First-principles data

orthorhombic Fe3SnSi [Pmm2] was studied in r2SCAN, where its formation energy equals -0.13 eV/atom.
Within r2SCAN+U, monoclinic SrTi4V3O12 [C2/m] is found to have a volume of 11.8 Å³/atom.
cubic Mo3Os2SiC [Fd-3m] was studied in PBEsol, where its volume equals 13.0 Å³/atom.
ZrBe3 [R-3m] was studied in r2SCAN, where its largest atomic moment equals 0.46 μB, its magnetisation equals 0.20 T, its size of the spin polarisation at Fermi level equals 22 % and its lead of parallel spins over the best other order equals 19 meV per magnetic atom.
Within r2SCANh, K2NaCr3H12 [C2/c] is found to have a largest atomic moment of 2.14 μB, a magnetisation of 0.00 T and a lead of parallel spins over the best other order of -88 meV per magnetic atom.
trigonal CoBTe3 [P-3] was studied in r2SCAN+rVV10, where its volume equals 22.4 Å³/atom.
tetragonal SrNd2Cu2O6 [I4/mmm] was studied in r2SCAN, where its bulk modulus equals 146 GPa.
monoclinic SrZn3O4 [P21] was studied in r2SCAN, where its calculated least direct gap equals 1.90 eV.